DFT results

crystal	space group	theory	remark	mean distance from the Au site to its 2 nearest neighbours [Å]
AuCu7O4	No. 10	r²SCAN	doubtful	2.057
Cs2AuCuO2	No. 12	PBEsol	-	2.023